Calculated properties

1. AlBP₂ [Pmn2₁], +1.5% uniaxial strain parallel to [100]: DFT-r2SCAN V/N 15.9 Å³ per atom
2. Ca₄Sc₆O₁₃ [I4̄3m]: TM V/N 18.1 Å³ per atom
3. AuCuSn [I4/mmm]: DFT (LDA) V/N 17.3 Å³ per atom
4. chalcopyrite CuBSe₂, -3% uniaxial strain parallel to [110]: DFT-PBEsol V/N 16.3 Å³ per atom